DFT results

r2SCAN's bands fitted to HSE06's (with spin-orbit coupling) run on Cu2RbS4Ta (Ama2) finished: band gap of the bands used, in HSE06 with spin-orbit coupling = 3.14 eV
r2SCAN's bands fitted to HSE06's (with spin-orbit coupling) run on tellurium pentoxide (P21) finished: band gap of the bands used, in HSE06 with spin-orbit coupling = 3.25 eV
r2SCAN's bands fitted to HSE06's (with spin-orbit coupling) run on In5P3S3 (Cm), temperature: 900, bands: hse06, carriers: electrons, doping: 19 finished: band gap of the bands used, in HSE06 with spin-orbit coupling = 1.76 eV
r2SCAN's bands fitted to HSE06's (with spin-orbit coupling) run on FeSbTe (P21/c) finished: band gap of the bands used, in HSE06 with spin-orbit coupling = 0.72 eV
r2SCAN's bands fitted to HSE06's (with spin-orbit coupling) run on rucklidgeite (PbBi2Te4) (R-3m), temperature: 600, bands: hse06, carriers: holes, doping: 19 finished: band gap of the bands used, in HSE06 with spin-orbit coupling = 0.18 eV
r2SCAN's bands fitted to HSE06's (with spin-orbit coupling) run on Mg2HgTe3 (Cc) finished: band gap of the bands used, in HSE06 with spin-orbit coupling = 1.80 eV
r2SCAN's bands fitted to HSE06's (with spin-orbit coupling) run on AgInSe4Sn (I-4) finished: band gap of the bands used, in HSE06 with spin-orbit coupling = 1.49 eV
r2SCAN's bands fitted to HSE06's (with spin-orbit coupling) run on PbSb2Te4 (R-3m) finished: band gap of the bands used, in HSE06 with spin-orbit coupling = 0.09 eV
r2SCAN's bands fitted to HSE06's (with spin-orbit coupling) run on Ba3(CO3)Cl4 (Pnma) finished: band gap of the bands used, in HSE06 with spin-orbit coupling = 6.51 eV
r2SCAN's bands fitted to HSE06's (with spin-orbit coupling) run on GeInTe3 (P-31m) finished: band gap of the bands used, in HSE06 with spin-orbit coupling = 0.78 eV
r2SCAN's bands fitted to HSE06's (with spin-orbit coupling) run on monoclinic indium digermanate finished: band gap of the bands used, in HSE06 with spin-orbit coupling = 3.89 eV
r2SCAN's bands fitted to HSE06's (with spin-orbit coupling) run on BeGeP2 (I-42d) finished: band gap of the bands used, in HSE06 with spin-orbit coupling = 1.58 eV
r2SCAN's bands fitted to HSE06's (with spin-orbit coupling) run on BaSe2S (P21), temperature: 600, bands: hse06, carriers: electrons, doping: 19 finished: band gap of the bands used, in HSE06 with spin-orbit coupling = 2.04 eV
r2SCAN's bands fitted to HSE06's (with spin-orbit coupling) run on Cu2HgSiS4 (I-42m), temperature: 600, bands: hse06, carriers: holes, doping: 19 finished: band gap of the bands used, in HSE06 with spin-orbit coupling = 1.56 eV
r2SCAN's bands fitted to HSE06's (with spin-orbit coupling) run on lithium tungsten oxide (Fd-3m), temperature: 600, bands: hse06, carriers: electrons, doping: 19 finished: band gap of the bands used, in HSE06 with spin-orbit coupling = 6.34 eV
r2SCAN's bands fitted to HSE06's (with spin-orbit coupling) run on half-Heusler HfPdSn (F-43m) finished: band gap of the bands used, in HSE06 with spin-orbit coupling = 0.57 eV